Simulation summary

* the reaction CH3CH2NHCH3* → CH3CHNHCH3* + H* on Ru(10-15): rev-vdW-DF2 r(C···H) of the scissile bond in the transition structure 1.48 Å, TS imaginary mode frequency with a frozen slab (absolute value) 860 cm^-1, net Bader charge on the adsorbate in the activated complex -0.01 e, ZPE correction to E_a,fwd -0.17 eV
* the reaction CH2N* → HCN* + H* on Si-terminated CoSi2(111): rev-vdW-DF2 r(C···H) of the scissile bond in the transition structure 1.66 Å, TS imaginary mode frequency with a frozen slab (absolute value) 763 cm^-1, net Bader charge on the adsorbate in the activated complex -1.37 e, ZPE correction to E_a,fwd -0.17 eV
* bond scission of adsorbed C2H6 that gives C2H5* and H* on iridium (211): rev-vdW-DF2 r(C···H) of the scissile bond in the transition structure 1.45 Å, TS imaginary mode frequency with a frozen slab (absolute value) 825 cm^-1, net Bader charge on the adsorbate in the activated complex 0.03 e, ZPE correction to E_a,fwd -0.10 eV
* bond scission of adsorbed N(CH3)2 that gives CH3NCH2* and H* on molybdenum (321): rev-vdW-DF2 r(C···H) of the scissile bond in the transition structure 1.56 Å, TS imaginary mode frequency with a frozen slab (absolute value) 912 cm^-1, net Bader charge on the adsorbate in the activated complex -0.61 e, ZPE correction to E_a,fwd -0.14 eV
* bond scission of adsorbed CH3CC that gives CH2CC* and H* on cobalt (0001): rev-vdW-DF2 r(C···H) of the scissile bond in the transition structure 1.58 Å, TS imaginary mode frequency with a frozen slab (absolute value) 952 cm^-1, net Bader charge on the adsorbate in the activated complex -0.86 e, ZPE correction to E_a,fwd -0.16 eV
* the reaction CH2* → CH* + H* on Si-terminated Mo3Si(110): rev-vdW-DF2 r(C···H) of the scissile bond in the transition structure 1.82 Å, TS imaginary mode frequency with a frozen slab (absolute value) 540 cm^-1, net Bader charge on the adsorbate in the activated complex -1.31 e, ZPE correction to E_a,fwd -0.14 eV
* the reaction CHCHCCHCH* → CHCHCCHC* + H* on Si-terminated C49-TiSi2(021) (axes a < c < b): rev-vdW-DF2 r(C···H) of the scissile bond in the transition structure 1.61 Å, TS imaginary mode frequency with a frozen slab (absolute value) 1011 cm^-1, net Bader charge on the adsorbate in the activated complex -3.08 e, ZPE correction to E_a,fwd -0.16 eV
* H-elimination step cyclo[C(O)CHCHCHCHCHCHCH]* → cyclo[C(O)CCHCHCHCHCHCH]* + H* on an Cu(111) slab: rev-vdW-DF2 r(C···H) of the scissile bond in the transition structure 1.79 Å, TS imaginary mode frequency with a frozen slab (absolute value) 989 cm^-1, net Bader charge on the adsorbate in the activated complex -1.02 e, ZPE correction to E_a,fwd -0.19 eV
* reaction Ni(dmap)* → Ni(CH3N(CH3)CH2C(CH3)O)* + H* on Ni(111), dmap: 1-dimethylamino-2-propoxide: rev-vdW-DF2 r(C···H) of the scissile bond in the transition structure 1.62 Å, TS imaginary mode frequency with a frozen slab (absolute value) 682 cm^-1, net Bader charge on the adsorbate in the activated complex 0.10 e, ZPE correction to E_a,fwd -0.21 eV
* bond scission of adsorbed CH2CHCH2 that gives CH2CHCH* and H* on rhodium (211): rev-vdW-DF2 r(C···H) of the scissile bond in the transition structure 1.64 Å, TS imaginary mode frequency with a frozen slab (absolute value) 763 cm^-1, net Bader charge on the adsorbate in the activated complex -0.23 e, ZPE correction to E_a,fwd -0.16 eV
* the reaction CH3C(CH2)NC(CH3)N* → CH3C(CH)NC(CH3)N* + H* on Al/Ni-terminated NiAl(110): rev-vdW-DF2 r(C···H) of the scissile bond in the transition structure 1.62 Å, TS imaginary mode frequency with a frozen slab (absolute value) 840 cm^-1, net Bader charge on the adsorbate in the activated complex -2.00 e, ZPE correction to E_a,fwd -0.14 eV
* the reaction dmap* → CH3N(CH3)CH2C(CH3)O* + H* on Si-terminated NiSi2(111), dmap: 1-dimethylamino-2-propoxide: rev-vdW-DF2 (remark: the barrier may be too low, as DFT didn't follow the whole path) r(C···H) of the scissile bond in the transition structure 2.25 Å, TS imaginary mode frequency with a frozen slab (absolute value) 235 cm^-1, net Bader charge on the adsorbate in the activated complex -1.23 e, ZPE correction to E_a,fwd -0.21 eV
* bond scission of adsorbed HCHO that gives HCO* and H* on tungsten (110): rev-vdW-DF2 r(C···H) of the scissile bond in the transition structure 1.61 Å, TS imaginary mode frequency with a frozen slab (absolute value) 936 cm^-1, net Bader charge on the adsorbate in the activated complex -1.23 e, ZPE correction to E_a,fwd -0.12 eV
* reaction Ta(N(CH3)2)5* → Ta(CH3NCH2)(N(CH3)2)4* + H* on Al-terminated Al3Ta(110): rev-vdW-DF2 (remark: the barrier may be too low, as DFT didn't follow the whole path) r(C···H) of the scissile bond in the transition structure 2.42 Å, TS imaginary mode frequency with a frozen slab (absolute value) 44 cm^-1, net Bader charge on the adsorbate in the activated complex -0.21 e, ZPE correction to E_a,fwd -0.12 eV
* splitting of surface-bound CH3C into surface-bound CH2C and one hydrogen adatom on the (001) face of beta-Mo2N terminated by molybdenum and nitrogen: rev-vdW-DF2 r(C···H) of the scissile bond in the transition structure 1.71 Å, TS imaginary mode frequency with a frozen slab (absolute value) 745 cm^-1, net Bader charge on the adsorbate in the activated complex -1.11 e, ZPE correction to E_a,fwd -0.11 eV
* the reaction CH3CH(CH3)NCHCHNC(CH3)CH3* → CH3CH(CH3)NCHCHNC(CH2)CH3* + H* on Ni/Si-terminated NiSi(111): rev-vdW-DF2 r(C···H) of the scissile bond in the transition structure 1.47 Å, TS imaginary mode frequency with a frozen slab (absolute value) 1042 cm^-1, net Bader charge on the adsorbate in the activated complex -1.55 e, ZPE correction to E_a,fwd -0.14 eV